| crystal | space group | case | theory | remark | ΔE_sub [eV] |
|---|---|---|---|---|---|
| Al₄Sb₂AsP | P4̄2m | Cd_Al center, 1/16 substitution | DFT-LDA | doubtful: it includes the strain energy of another functional's geometry | 1.10 |
| Al₄TeSeS₂ | P3m1 | Zn_Al center (site 3 of 4), 1/16 substitution | MACE-MPA-0+D3(BJ) (machine-learned potential) | - | 0.61 |
| Ta₂NbN₃ | P3 | Bi_Nb center (3-fold site), 1/6 substitution | r2SCAN meta-GGA | doubtful: it includes the strain energy of another functional's geometry | 5.76 |
| PtTe | R-3m | Ga substituting for Pt, 1 in 14 | PET-OMat-S (machine-learned potential) | - | 0.69 |
| GeSi₂N₄ | Pm | S_N center (site 4 of 8), 1/16 substitution | PBE+D3(BJ) | doubtful: it includes the strain energy of another functional's geometry | 4.27 |
| In2SeS | R3m | Sb substituting for S (site 1 of 2), 1 in 8 | r2SCAN+rVV10 | doubtful: it includes the strain energy of another functional's geometry | 2.36 |
| orthorhombic zinc monoantimonide | Pbca | Sn_Sb center, 1/16 substitution | DFT (PBEsol) | - | 0.50 |
| MgZnO₂ | P3m1 | Cd_Mg center (site 1 of 2), 1/8 substitution | DFT (PBE) | - | 3.49 |
| Sc₂InN₃ | P3̄m1 | C_N center (next to 3 In and 3 Sc), 1/12 substitution | DFT (PBE) | - | 3.24 |
| InGa₃O₆ | R3 | Sc_In center, 1/4 substitution | MACE-MPA-0 (machine-learned potential) | - | -4.80 |
| Ba₂SrHf₃O₉ | Cmmm | N_O center (site 4 of 4), 1/18 substitution | r2SCAN meta-GGA | doubtful: it includes the strain energy of another functional's geometry | 5.47 |
| YRh₃B | R3̄m | Zr_Y center, 1/7 substitution | DFT (PBEsol) | - | -0.22 |
| CdPtF6 | R-3 | Bi substituting for Pt, 1 in 4 | DFT (PBE) | - | -2.96 |
| PbCdTe₂ | R3̄m | In_Pb center, 1/7 substitution | r2SCAN meta-GGA | doubtful: it includes the strain energy of another functional's geometry | 0.30 |
| beryllium telluride (BeTe) | F4̄3m | Sb_Te center, 1/16 substitution | DFT (PBEsol) | doubtful | 1.67 |
| BiSb₃Se₂Te₄ | - | Sn_Sb center (site 1 of 3) in a sheet, 1/6 substitution | DFT (PBEsol) | doubtful | 0.03 |